CCHC(C)O/Ru(10-15) adsorption system | r2SCAN+rVV10//rev-vdW-DF2 (remark: the same calculation in rev-vdW-DF2 missed its lab check) | formation energy E_f with respect to gaseous CH4, H2O and H2: 4.25 eV
CH3C(CH)CH/W(110) adsorption system | RPBE//rev-vdW-DF2 (remark: the same calculation in rev-vdW-DF2 missed its lab check) | reaction energy of formation from gaseous CH4 and gaseous H2: 3.26 eV
CH3CH2C adsorbed on the N/Ti-terminated TiN(100) surface | RPBE//rev-vdW-DF2 (remark: the same calculation in rev-vdW-DF2 missed its lab check) | reaction energy of formation from gaseous CH4 and gaseous H2: 4.53 eV
interstitial F in amorphous In-Ga-Zn oxide (In:Ga:Zn = 2:3:1), at a site where it rests at charge -1 as a fluoride ion, with F bonded to In at 2.21 Å, In at 2.23 Å, In at 2.44 Å, In at 2.46 Å, Fermi level at the conduction band minimum, against ½F2 | hybrid DFT (HSE06) (remark: a learned potential made the glass; not checked against measurements; one site in one model) | defect formation energy E^f[X^q] for q = -1: -2.90 eV
CH2CHCH2/θ-CuAl2(001) (Al-terminated) | optB88-vdW//rev-vdW-DF2 (remark: the same calculation in rev-vdW-DF2 missed its lab check) | reaction energy of formation from gaseous CH4 and gaseous H2: 1.95 eV
interstitial chlorine in amorphous indium gallium zinc oxide (In:Ga:Zn = 4:2:3), at a site where it rests at charge -1 as a chloride ion, with Cl bonded to Zn at 2.62 Å, In at 2.67 Å, Zn at 2.76 Å, In at 2.81 Å, In at 2.97 Å, Fermi level at the conduction band minimum, against ½Cl2 | DD-PBE0 (remark: a learned potential made the glass; not checked against measurements; one site in one model) | defect formation energy E^f[X^q] for q = -1: -1.66 eV
acac adsorbed on Co/Si-terminated CoSi(100) precovered with 15.4 Si per nm², 1.56 nm² cell, acac: acetylacetonate | RPBE//rev-vdW-DF2 (remark: the same calculation in rev-vdW-DF2 missed its lab check on clean surfaces; the surface itself rearranges; an adsorbed state may be short-lived; the layer is metastable) | formation energy E_f with respect to gaseous CH4, H2O and H2: 5.91 eV
CH3N(CH3)CH2CHN(CH3)CH3 adsorbed on Al/Co-terminated CoAl(110) | r2SCAN+rVV10//rev-vdW-DF2 (remark: the same calculation in rev-vdW-DF2 missed its lab check; the slab's lower magnetic state isn't used) | formation energy E_f with respect to gaseous CH4, NH3 and H2: 5.14 eV
nitrogen incorporated in place of oxygen in an amorphous InGaZnO4 network quenched at 3 kelvin per picosecond, mean over 3 sites with 1 In + 1 Ga + 2 Zn around the defect's anion, Fermi level at the conduction band minimum, against ½N2 and ½O2 | hybrid DFT (HSE06) (remark: a learned potential made the glass; not checked against measurements, and a related check on crystals missed) | defect formation energy E^f[X^q] for q = -1: 3.73 eV
adsorbed SiOCH(CH2N(CH3)2)(CH3) on the Si-terminated NiSi2(111) surface | r2SCAN+rVV10//rev-vdW-DF2 (remark: the same calculation in rev-vdW-DF2 missed its lab check) | E_f vs. CH4(g), NH3(g), H2O(g), SiH4(g) and H2(g): 3.62 eV
oxygen interstitial defect in a-In-Zn-O, In/Zn = 1/5, at a site where it rests at charge 0 as a peroxide ion, with O bonded to In at 2.19 Å, Zn at 2.32 Å, and O bonded to Zn at 1.99 Å, Zn at 2.02 Å, In at 2.34 Å, Fermi level at the conduction band minimum, against ½O2 | HISS (remark: a learned potential made the glass; not checked against measurements, and a related check on crystals missed; one site in one model) | defect formation energy E^f[X^q] for q = -2: -2.24 eV
oxygen interstitial defect in a-Ga-Zn-O, Ga/Zn = 1/1, at a site where it rests at charge 0 as a peroxide ion, with O bonded to Ga at 1.98 Å, Zn at 2.15 Å, and O bonded to Ga at 1.92 Å, Zn at 1.98 Å, Zn at 2.15 Å, Fermi level at the conduction band minimum, against ½O2 | HISS (remark: a learned potential made the glass; not checked against measurements, and a related check on crystals missed; one site in one model) | defect formation energy E^f[X^q] for q = 0: 1.08 eV | defect formation energy E^f[X^q] for q = -2: -2.40 eV
MoCp adsorbed on Mo/Si-terminated tetragonal MoSi2(110) | optB88-vdW//rev-vdW-DF2 (remark: the same calculation in rev-vdW-DF2 missed its lab check) | formation energy relative to Mo(s), CH4(g) and H2(g): 4.93 eV
oxygen vacancy (V_O) in the vicinity of the Al2O3/GaN(0001) interface, a-Al2O3/GaN(000-1) N-face, interface 2, 3.2 Å into the a-Al2O3, site bonded to 3 Al, E_F = E_VBM(GaN), O2 molecule reference | HISS (remark: one site in one model; includes a wider rearrangement of the stack; not converged with the cell's size; a lower structure may be missing; not checked against measurements) | E^f (q = +2): -0.08 eV
a vacancy of Pd in amorphous Pd80Si20, mean over sites | RPBE on r2SCAN geometries (remark: not checked against measurements; a learned potential made the glass; sites were chosen for an easy hop of the host's atom) | Pd vacancy formation energy, bulk palladium reference: 1.22 eV
IrCl(CO) on CO-precovered Ir(111) (3.9 CO/nm²), simulation cell of 1.03 nm² in the surface plane | RPBE//rev-vdW-DF2 (remark: the same calculation in rev-vdW-DF2 missed its lab check on clean surfaces) | formation energy referenced to solid Ir and gas-phase CH4, H2O, HCl and H2: 1.94 eV | adsorption energy difference from the bare surface (positive if weaker): 0.34 eV
interstitial oxygen in amorphous indium gallium zinc oxide (In:Ga:Zn = 1:3:2), at a site where it rests at charge 0 as a peroxide ion, with O bonded to Zn at 2.06 Å, In at 2.16 Å, Zn at 2.17 Å, and O bonded to Zn at 1.94 Å, Zn at 1.99 Å, Fermi level at the conduction band minimum, against ½O2 | DD-PBE0 (remark: a learned potential made the glass; not checked against measurements, and a related check on crystals missed; a single hole may be bound too weakly; one site in one model) | defect formation energy E^f[X^q] for q = -1: -0.30 eV
nitrogen-on-oxygen substitutional defect in amorphous indium-gallium-zinc oxide (In:Ga:Zn molar ratio of 3:1:2), O site originally coordinated by three In at 2.07, 2.13 and 2.15 Å, Fermi level at the CBM, relative to ½N2 and ½O2 | DD-PBE0 (remark: a learned potential made the glass; not checked against measurements, and a related check on crystals missed; one site in one model; includes a lasting rearrangement of the glass) | defect formation energy E^f[X^q] for q = +1: 5.52 eV
oxygen vacancy (V_O) close to the interface between amorphous HfO2 and amorphous InGaZn4O7, at a depth of 0.6 Å in amorphous InGaZn4O7 from interface 1, with 1 Ga, 1 Hf and 1 Zn nearest neighbors, E_F = E_VBM of a-InGaZn4O7, relative to molecular O2 | HISS (remark: one site in one model; a nearby site is lower; a lower state of another sort isn't counted; includes a wider rearrangement of the stack; not converged with the cell's size; a lower structure may be missing; not checked against measurements) | E^f (q = +2): -2.30 eV
CH2C(O)CHC(CH2)O adsorbed on I-precovered Rh(111) with 3.0 I atoms per nm², simulation cell of 1.01 nm² in the surface plane | optB88-vdW//rev-vdW-DF2 (remark: the same calculation in rev-vdW-DF2 missed its lab check on clean surfaces) | formation energy E_f with respect to gaseous CH4, H2O and H2: 4.65 eV | adsorption energy difference from the bare surface (positive if weaker): 0.26 eV
self-trapped holes (a peroxide at charge +2) in amorphous In-Ga-Zn oxide (In:Ga:Zn = 2:1:3), on atoms within a few Å of an O site at the top of the valence band, originally bonded to Zn at 1.93 Å, Zn at 1.95 Å, Zn at 2.00 Å, In at 2.52 Å, Fermi level at the conduction band minimum, against the perfect film | DFT (r2SCAN) (remark: a learned potential made the glass; not checked against measurements, and a related check on crystals missed; one site in one model; the holes would rather be in the valence band) | defect formation energy E^f[X^q] for q = +2: 2.50 eV
nitrogen-on-oxygen substitutional defect in amorphous indium-gallium-zinc oxide (In:Ga:Zn molar ratio of 1:4:1), O site originally coordinated by three Ga at 1.85, 1.91 and 2.01 Å, Fermi level at the CBM, relative to ½N2 and ½O2 | DD-PBE0 (remark: a learned potential made the glass; not checked against measurements, and a related check on crystals missed; one site in one model) | defect formation energy E^f[X^q] for q = +1: 5.20 eV | defect formation energy E^f[X^q] for q = -1: 3.03 eV
BN adsorbed on Al-terminated γ-TiAl(110) | optB88-vdW//rev-vdW-DF2 (remark: the same calculation in rev-vdW-DF2 missed its lab check) | formation energy E_f with respect to gaseous BH3, NH3 and H2: -1.51 eV
AlCpCl adsorbed on Al-terminated Al3Ta(110) | optB88-vdW//rev-vdW-DF2 (remark: the same calculation in rev-vdW-DF2 missed its lab check) | energy of formation from Al(s), CH4(g), HCl(g) and H2(g): 3.16 eV
SiHCl2/Mo(111) adsorption system | optB88-vdW//rev-vdW-DF2 (remark: the same calculation in rev-vdW-DF2 missed its lab check; some starts fell apart, so it may be short-lived) | formation energy E_f with respect to gaseous HCl, SiH4 and H2: -3.91 eV
oxygen vacancy near the GeO2/Ge(001) interface, 0.8 Å into the Ge from interface 2, at a site bonded to 2 Ge, Fermi level at the VBM of Ge, against O2 molecules | hybrid DFT (HSE06) (remark: one site in one model; not converged with the cell's size; not checked against measurements) | E^f (q = -1): 3.85 eV | E^f (q = -2): 4.81 eV
nitrogen-on-oxygen substitutional defect in In2O3 (amorphous), O site with original O–In bond lengths of 2.12, 2.13, 2.26 and 2.36 Å, E_F at the CBM, referenced to ½N2 and ½O2 | DFT (r2SCAN) (remark: a learned potential made the glass; not checked against measurements, and a related check on crystals missed; a single hole may be bound too weakly; one site in one model) | defect formation energy E^f[X^q] for q = 0: 4.83 eV
CH3C(CH3)N/Cu(111) adsorption system | r2SCAN+rVV10//rev-vdW-DF2 (remark: the same calculation in rev-vdW-DF2 missed its lab check) | formation energy E_f with respect to gaseous CH4, NH3 and H2: 2.69 eV
an O vacancy in amorphous In-Ga-Zn oxide (In:Ga:Zn = 4:1:1), mean over sites, Fermi level at the conduction band minimum, against ½O2 | hybrid DFT (HSE06) (remark: a learned potential made the glass; not checked against measurements; some of its traps are shallow in r2SCAN, and may ionise in a larger cell) | defect formation energy E^f[X^q] for q = 0: 3.44 eV
interstitial oxygen in amorphous indium gallium zinc oxide (In:Ga:Zn = 1:1:4), at a site where it rests at charge 0 as a peroxide ion, with O bonded to Zn at 2.00 Å, In at 2.23 Å, and O bonded to Zn at 1.97 Å, Zn at 1.98 Å, Fermi level at the conduction band minimum, against ½O2 | hybrid DFT (HSE06) (remark: a learned potential made the glass; not checked against measurements, and a related check on crystals missed; a single hole may be bound too weakly; one site in one model; includes a lasting rearrangement of the glass; a lower form of another sort isn't counted) | defect formation energy E^f[X^q] for q = -1: 0.07 eV
CHNH adsorbed on the Al/Sc-terminated Al3Sc(111) surface | optB88-vdW//rev-vdW-DF2 (remark: the same calculation in rev-vdW-DF2 missed its lab check) | formation energy E_f with respect to gaseous CH4, NH3 and H2: 0.78 eV
substitutional F on the O site in amorphous In-Zn-O (In:Zn = 2:1), O site with original O–In bond lengths of 2.13, 2.17, 2.18 and 2.24 Å, E_F at the CBM, referenced to ½F2 and ½O2 | HISS (remark: a learned potential made the glass; not checked against measurements; one site in one model; includes a lasting rearrangement of the glass) | defect formation energy E^f[X^q] for q = -1: 1.32 eV